Simulation summary

When Mg2Cd4TeSSe4 (space group C2/m) (-2.25% biaxial strain in the (001) plane, other dimensions held) is calculated with LC-ωPBE (remark: doubtful), the calculated VBM–CBM gap is 4.76 eV. When orthorhombic ordered Al0.25Ga0.75P0.5As0.25Sb0.25 (space group Pmm2) is calculated with GFN1-xTB (tight binding), the longitudinal acoustic velocity (polycrystalline average) is 4.953 km/s, the polycrystalline shear wave velocity is 2.690 km/s and the elastic Debye temperature θD is 311.0 K.